diamond cubic Si, (Bi_Si + Au_Si) complex, N↑ − N↓ equivalent to 3 μB at q = +1 and 2 μB at q = 0, higher-lying local minimum at q = 0
functional: HSE06
remark: the spin is unsure; such values missed their lab check
E(q = +1, Req of q = 0) − E(q = +1, Req of q = +1): 0.09 eV
S (q = +1, from the q = 0 geometry): 6.7
effective vibrational energy ħΩ of the charge +1 state along the +1/0 configuration coordinate: 14 meV
E(q = 0, Req of q = +1) − E(q = 0, Req of q = 0): 0.09 eV
S (q = 0, from the q = +1 geometry): 6.7
effective vibrational energy ħΩ of the charge 0 state along the +1/0 configuration coordinate: 14 meV

HfZrO4 in Pc, monoclinic, Rh_Hf defect, net magnetization 1 μB (q = 0), 0 μB (q = -1)
functional: r²SCAN
remark: such values missed their lab check
E(q = 0, Req of q = -1) − E(q = 0, Req of q = 0): 0.80 eV
S (q = 0, from the q = -1 geometry): 16
effective vibrational energy ħΩ of the charge 0 state along the 0/-1 configuration coordinate: 40 meV
E(q = -1, Req of q = 0) − E(q = -1, Req of q = -1): 0.84 eV
S (q = -1, from the q = 0 geometry): 18
effective vibrational energy ħΩ of the charge -1 state along the 0/-1 configuration coordinate: 38 meV

zinc-blende SiGe in F-43m, Cu on Si's site, an ordered alloy, net spin 0 μB at charge -1 and 1 μB at charge -2
functional: HSE06
remark: the spin is unsure; such values missed their lab check
E(q = -1, Req of q = -2) − E(q = -1, Req of q = -1): 0.08 eV
S (q = -1, from the q = -2 geometry): 5.4
effective vibrational energy ħΩ of the charge -1 state along the -1/-2 configuration coordinate: 15 meV
E(q = -2, Req of q = -1) − E(q = -2, Req of q = -2): 0.08 eV
S (q = -2, from the q = -1 geometry): 5.4
effective vibrational energy ħΩ of the charge -2 state along the -1/-2 configuration coordinate: 16 meV

wurtzite AlN in P63mc, Cr on Al's site, net spin 4 μB at charge -1 and 5 μB at charge -2
functional: HISS
remark: such values missed their lab check
E(q = -1, Req of q = -2) − E(q = -1, Req of q = -1): 0.80 eV
S (q = -1, from the q = -2 geometry): 14
effective vibrational energy ħΩ of the charge -1 state along the -1/-2 configuration coordinate: 49 meV
E(q = -2, Req of q = -1) − E(q = -2, Req of q = -2): 0.76 eV
S (q = -2, from the q = -1 geometry): 14
effective vibrational energy ħΩ of the charge -2 state along the -1/-2 configuration coordinate: 45 meV

monoclinic HfO2 in P21/c, Sc on Hf's site next to a vacancy of O, on the O site with 3 Hf neighbours at a mean 2.08 Å, net spin 1 μB at charge 0 and 0 μB at charge -1, in a metastable form at charge -1
functional: DD-r²SCAN
remark: such values missed their lab check
E(q = 0, Req of q = -1) − E(q = 0, Req of q = 0): 1.03 eV
S (q = 0, from the q = -1 geometry): 28
effective vibrational energy ħΩ of the charge 0 state along the 0/-1 configuration coordinate: 30 meV
E(q = -1, Req of q = 0) − E(q = -1, Req of q = -1): 0.96 eV
S (q = -1, from the q = 0 geometry): 27
effective vibrational energy ħΩ of the charge -1 state along the 0/-1 configuration coordinate: 29 meV

monoclinic InGaZnO4 in P2/m, monoclinic, (H_i + V_In) complex, with an ordered cation distribution, In sublattice site surrounded by 6 O at 2.19 Å on average, net spin moment 1 μB when the charge is -1 and 0 μB when it is -2
functional: HSE06
remark: from an extrapolated curve; such values missed their lab check
E(q = -1, Req of q = -2) − E(q = -1, Req of q = -1): 1.02 eV
S (q = -1, from the q = -2 geometry): 32

argutite (GeO2), Hg_Ge defect, net magnetization 1 μB (q = -1), 0 μB (q = -2)
functional: HSE06
remark: such values missed their lab check
E(q = -1, Req of q = -2) − E(q = -1, Req of q = -1): 0.90 eV
S (q = -1, from the q = -2 geometry): 13
effective vibrational energy ħΩ of the charge -1 state along the -1/-2 configuration coordinate: 63 meV
E(q = -2, Req of q = -1) − E(q = -2, Req of q = -2): 0.98 eV
S (q = -2, from the q = -1 geometry): 14
effective vibrational energy ħΩ of the charge -2 state along the -1/-2 configuration coordinate: 63 meV

wurtzite ZnO in P63mc, Sb on Zn's site, net spin 0 μB at charge +3 and 1 μB at charge +2, in a metastable form at charge +3
functional: r²SCAN
remark: one charge is never the lowest (negative U); such values missed their lab check
E(q = +3, Req of q = +2) − E(q = +3, Req of q = +3): 0.77 eV
S (q = +3, from the q = +2 geometry): 15
effective vibrational energy ħΩ of the charge +3 state along the +3/+2 configuration coordinate: 48 meV
effective vibrational energy ħΩ of the charge +2 state along the +3/+2 configuration coordinate: 40 meV

cubic Y2O3, Ni_Y defect, at the Y site with 6 O neighbors (average distance 2.28 Å), spin moment 2 μB in the -1 charge state and 1 μB in the -2 charge state, with the -2 charge state in a metastable structure
functional: HSE06
remark: from an extrapolated curve; such values missed their lab check
E(q = -2, Req of q = -1) − E(q = -2, Req of q = -2): 1.75 eV

β-Si3N4 in P63/m, hexagonal, (H_i + Mg_Si) complex, N↑ − N↓ equivalent to 1 μB at q = 0 and 0 μB at q = -1, higher-lying local minimum at q = 0
functional: HSE06
remark: from an extrapolated curve; such values missed their lab check
E(q = 0, Req of q = -1) − E(q = 0, Req of q = 0): 0.56 eV
S (q = 0, from the q = -1 geometry): 8.1

tungstenite (WS2) in P63/mmc, hexagonal, H_i defect, N↑ − N↓ equivalent to 0 μB at q = +1 and 1 μB at q = 0, higher-lying local minimum at q = +1
functional: r²SCAN
remark: such values missed their lab check
E(q = +1, Req of q = 0) − E(q = +1, Req of q = +1): 0.58 eV

rhombohedral perovskite LaAlO3, Ti_Al defect, net magnetization 0 μB (q = +1), 1 μB (q = 0)
functional: HISS
remark: such values missed their lab check
E(q = +1, Req of q = 0) − E(q = +1, Req of q = +1): 1.14 eV
S (q = +1, from the q = 0 geometry): 22
effective vibrational energy ħΩ of the charge +1 state along the +1/0 configuration coordinate: 46 meV
E(q = 0, Req of q = +1) − E(q = 0, Req of q = 0): 1.14 eV
S (q = 0, from the q = +1 geometry): 22
effective vibrational energy ħΩ of the charge 0 state along the +1/0 configuration coordinate: 45 meV

wurtzite GaN in P63mc, hexagonal, (Zn_Ga + Mg_Ga) complex, net magnetization 2 μB (q = 0), 1 μB (q = -1)
functional: HISS
remark: from an extrapolated curve; such values missed their lab check
E(q = 0, Req of q = -1) − E(q = 0, Req of q = 0): 0.59 eV
S (q = 0, from the q = -1 geometry): 18

α-Al2O3 in R-3c, C on O's site next to a vacancy of O, net spin 1 μB at charge +3 and 0 μB at charge +2
functional: DD-r²SCAN
remark: it has rearranged away from the named sites; one charge is never the lowest (negative U); such values missed their lab check
E(q = +3, Req of q = +2) − E(q = +3, Req of q = +3): 1.65 eV
S (q = +3, from the q = +2 geometry): 24
effective vibrational energy ħΩ of the charge +3 state along the +3/+2 configuration coordinate: 62 meV
E(q = +2, Req of q = +3) − E(q = +2, Req of q = +2): 1.72 eV
S (q = +2, from the q = +3 geometry): 25
effective vibrational energy ħΩ of the charge +2 state along the +3/+2 configuration coordinate: 61 meV

cubic InP in F-43m, cubic, Pt_In defect, net magnetization 2 μB (q = +1), 3 μB (q = 0)
functional: r²SCAN
remark: the spin is unsure; such values missed their lab check
E(q = +1, Req of q = 0) − E(q = +1, Req of q = +1): 0.09 eV
S (q = +1, from the q = 0 geometry): 6.0
effective vibrational energy ħΩ of the charge +1 state along the +1/0 configuration coordinate: 12 meV
E(q = 0, Req of q = +1) − E(q = 0, Req of q = 0): 0.11 eV
S (q = 0, from the q = +1 geometry): 6.8
effective vibrational energy ħΩ of the charge 0 state along the +1/0 configuration coordinate: 13 meV

C in Fd-3m, Ge on C's site next to Mg on C's site, net spin 0 μB at charge 0 and 1 μB at charge -1
functional: DD-r²SCAN
remark: it has rearranged away from the named sites; such values missed their lab check
E(q = 0, Req of q = -1) − E(q = 0, Req of q = 0): 1.50 eV
S (q = 0, from the q = -1 geometry): 20
effective vibrational energy ħΩ of the charge 0 state along the 0/-1 configuration coordinate: 75 meV
E(q = -1, Req of q = 0) − E(q = -1, Req of q = -1): 0.66 eV
S (q = -1, from the q = 0 geometry): 9.7
effective vibrational energy ħΩ of the charge -1 state along the 0/-1 configuration coordinate: 68 meV

zinc-blende GaAs, (V_As + Te_As) complex, net magnetization 1 μB (q = +1), 0 μB (q = 0)
functional: DD-r²SCAN
remark: one charge is never the lowest (negative U); such values missed their lab check
E(q = 0, Req of q = +1) − E(q = 0, Req of q = 0): 0.50 eV

diamond-cubic Ge, (C_Ge + As_Ge) complex, net magnetization 1 μB (q = 0), 0 μB (q = -1)
functional: HSE06
remark: the pair isn't bound at some charges; such values missed their lab check
E(q = 0, Req of q = -1) − E(q = 0, Req of q = 0): 0.13 eV
S (q = 0, from the q = -1 geometry): 6.3
effective vibrational energy ħΩ of the charge 0 state along the 0/-1 configuration coordinate: 21 meV
E(q = -1, Req of q = 0) − E(q = -1, Req of q = -1): 0.12 eV
S (q = -1, from the q = 0 geometry): 5.7
effective vibrational energy ħΩ of the charge -1 state along the 0/-1 configuration coordinate: 21 meV

β-Ga2O3, (V_Ga + S_O) complex, mean bond lengths 1.84 Å to the 4 O neighbours of the Ga site and 1.87 Å to the 3 Ga neighbours of the O site, net magnetization 1 μB at charge +2 and 0 μB at charge +1, metastable configuration of charge +1
functional: HSE06
remark: it has rearranged away from the named sites; one charge is never the lowest (negative U); the same atoms are lower as another defect; such values missed their lab check
E(q = +2, Req of q = +1) − E(q = +2, Req of q = +2): 1.57 eV
S (q = +2, from the q = +1 geometry): 58
effective vibrational energy ħΩ of the charge +2 state along the +2/+1 configuration coordinate: 23 meV
E(q = +1, Req of q = +2) − E(q = +1, Req of q = +1): 1.40 eV
S (q = +1, from the q = +2 geometry): 43
effective vibrational energy ħΩ of the charge +1 state along the +2/+1 configuration coordinate: 28 meV

rutile TiO2, Re_Ti defect, net magnetization 3 μB (q = 0), 4 μB (q = -1)
functional: DD-r²SCAN
remark: the spin is unsure; depends on the cell's size; such values missed their lab check
E(q = 0, Req of q = -1) − E(q = 0, Req of q = 0): 0.80 eV
S (q = 0, from the q = -1 geometry): 17
effective vibrational energy ħΩ of the charge 0 state along the 0/-1 configuration coordinate: 40 meV
effective vibrational energy ħΩ of the charge -1 state along the 0/-1 configuration coordinate: 34 meV

rutile SnO2 in P42/mnm, Ag on Sn's site, net spin 1 μB at charge 0 and 2 μB at charge -1
functional: DD-r²SCAN
remark: such values missed their lab check
E(q = 0, Req of q = -1) − E(q = 0, Req of q = 0): 0.82 eV
S (q = 0, from the q = -1 geometry): 15
effective vibrational energy ħΩ of the charge 0 state along the 0/-1 configuration coordinate: 47 meV
E(q = -1, Req of q = 0) − E(q = -1, Req of q = -1): 0.94 eV
S (q = -1, from the q = 0 geometry): 18
effective vibrational energy ħΩ of the charge -1 state along the 0/-1 configuration coordinate: 47 meV